DFT results

K3Tb2DySe6 (C2/m) by r2SCAN+rVV10 shifted to the HSE06 gap → index of refraction at 589 nm for light polarized perpendicular to the ab-plane 2.31, RI at 589 nm (along a) 2.48, n (E ∥ b, λ = 589 nm) 2.48